First-principles data

Q: What does ωB97X-D3(BJ) give for the product adduct in the gas-phase ligand-exchange reaction of AlH(CH3)2 with AlCl3 to give AlH(CH3)Cl and Al(CH3)Cl2 (spin-zero state)?
A: The Mayer bond order of the additional H–Al bond between the two reactants is 0.47 and the sum of Hirshfeld charges on the atoms of the first reactant is 0.06 e.